Computed values

zinc-blende BeSe [F-43m], As_Se, 1 of 27 replaced / optB86b-vdW (remark: doubtful: it includes the strain energy of another functional's geometry) / substitutional energy 2.5 eV
Al9NbTaTi [Fmm2], Cd_Al (next to 8 Al, 1 Nb, 1 Ta and 2 Ti), 1 of 27 replaced / revPBE (remark: doubtful: it includes the strain energy of another functional's geometry) / substitutional energy 1.3 eV
Nb2TaN3 [P-6m2], Sb_Nb, 1 of 8 replaced / RPBE (remark: doubtful: it includes the strain energy of another functional's geometry) / substitutional energy 6.0 eV
ZrHfO4 [Pc], La_Zr, 1 of 4 replaced / PBEsol / substitutional energy 3.5 eV
Ge3C [Cm], Sb substituting for Ge (site 1 of 12), 1 in 36 / PBEsol (remark: doubtful: it relaxed to a cell whose proportions differ from the given one's by over 8%) / substitutional energy 0.7 eV
Ta3Nb5N8 [Pm], Bi substituting for Nb (site 1 of 5), 1 in 10 / PET-OMat-S (machine-learned potential) / substitutional energy 6.0 eV
sinoite (Si2N2O), B_Si, 1 of 12 replaced / PBE (remark: doubtful: it includes the strain energy of another functional's geometry) / substitutional energy 3.0 eV
β-cristobalite SiO2 [I-42d], F_O, 1 of 16 replaced / PBEsol / substitutional energy 3.8 eV
TaNbAl6 [P4/mmm], Ti substituting for Nb, 1 in 4 / PET-OMat-S (machine-learned potential) / substitutional energy 0.1 eV
CuAuHf2Si4 [P-4m2], Ag_Cu, 1 of 4 replaced / PBEsol / substitutional energy 0.8 eV
Zn2STe [R3m], In_Zn (next to 3 S and 1 Te), 1 of 14 replaced / PBE (remark: doubtful: it includes the strain energy of another functional's geometry) / substitutional energy 0.8 eV
PbAg4SrO4 [C2], P_O (3-fold site), 1 of 12 replaced / PBE / substitutional energy 2.5 eV
Al2Ga4InSb7 [P1], Ge_Al (site 2 of 2), 1 of 4 replaced / SCAN (remark: doubtful: it includes the strain energy of another functional's geometry) / substitutional energy 1.1 eV
trigonal Se [P3121], As_Se, 1 of 27 replaced / r2SCAN+rVV10 (remark: doubtful: it includes the strain energy of another functional's geometry) / substitutional energy 0.5 eV
B2NAs [P-4m2], Te_As, 1 of 8 replaced / PBEsol (remark: doubtful: it includes the strain energy of another functional's geometry) / substitutional energy 3.6 eV
Ga4Se3S [P3m1], Si_Ga (site 3 of 4), 1 of 16 replaced / PBE+D3 (remark: doubtful: it includes the strain energy of another functional's geometry) / substitutional energy 1.6 eV